HgCdTe₂ in No. 123, 1:1 superlattice / DFT-HSE06 / density of states within about 0.4 eV of the Fermi level: 0.347 states/eV per atom
Mg2LiY in P4/mmm, 1 + 1 superlattice / DFT-r2SCAN / density of states within about 0.4 eV of the Fermi level: 0.754 states/eV per atom
AlGaSeS, two-dimensional structure / HISS (remark: doubtful) / electron affinity: 3.21 eV
Zr2CN in Pmmn, 2 + 2 superlattice / DFT-PBEsol / density of states within about 0.4 eV of the Fermi level: 0.230 states/eV per atom / shear modulus (Hill average): 181.7 GPa / Young's modulus (Hill average): 439.5 GPa / Poisson's ratio (Hill average): 0.209 / longitudinal speed of sound in a polycrystal: 8.382 km/s / transverse speed of sound in a polycrystal: 5.082 km/s